Calculations on a Zn atom (bonded to 3 O at 1.84 to 1.92 Å) in amorphous multicomponent oxide with In, Ga and Zn cations in a mole ratio of 1:3:6 (defect-free, quenched sample 3) with HSE06 on r²SCAN geometries (remark: such values missed their lab check; a learned potential made the glass) yield a quadrupole coupling C_Q of ⁶⁷Zn of 58.3 MHz. With HSE06 on r²SCAN geometries, we obtain for a Zn atom (bonded to 4 O; 3.07 Å from the defect) at interstitial H (charge -1; as H on metal; nearest metals In at 1.9 Å, In at 2.0 Å, Zn at 3.1 Å, Zn at 3.3 Å and Zn at 3.5 Å) in amorphous multicomponent oxide with In, Ga and Zn cations in a mole ratio of 2:1:2 (remark: such values missed their lab check; a learned potential made the glass; usually not the lowest form at this charge; includes a lasting rearrangement of the glass) a quadrupole coupling C_Q of ⁶⁷Zn of -24.0 MHz.